formula & symmetry & case & functional & calculated bandgap [eV] \\
\hline
Zn$_5$HgS$_6$ & P3m1, no. 156 & keeping the Cd$_5$HgS$_6$ lattice & r²SCAN & 0.91 \\